DFT results

[rev-vdW-DF2] hydroxylated α-cristobalite SiO2(101) (single silanols, 4.9 OH/nm²), band of the bend of OH bonded to Si (mixed with the Si-O stretch of OH bonded to Si; motion of the slab's own bonds; 2 modes per cell) at the reacting site before the step O-H* + SiPh(OMe)3 → O-SiPh(OMe)2* + MeOH, slab model with a cell area of 1.6 nm² (remark: such values missed their lab check in r2SCAN+rVV10): mean harmonic wavenumber weighted by IR intensity = 977 cm⁻¹